First-principles data

When the (100) surface of GeSc2Te4 (I-4m2) (8.7 Å film) is calculated with PET-MAD-S 1.6 (machine-learned potential), the surface energy γ is 0.26 J/m².
We ran r²SCAN on In2B2AsP3 (#6) and found that its unit-cell parameter a is 6.444 Å, its unit-cell edge length b is 3.719 Å, its unit-cell edge length c is 6.660 Å and its interaxial angle β in the conventional cell is 108.8 degrees.
When Zn3Cd2S3Se2 (#160) is calculated with Stillinger-Weber (force field), the Hill shear modulus is 35.46 GPa, the VRH-averaged elastic modulus E is 91.64 GPa, the elastic tensor component C11 is 121.0 GPa, the elastic tensor component C12 is 49.65 GPa, the elastic tensor component C13 is 46.97 GPa and the elastic tensor component C33 is 132.0 GPa.
When an isolated sheet of 1T-titanium diselenide (thickness 1 layer) is calculated with DFT-LDA, the WF is 5.53 eV.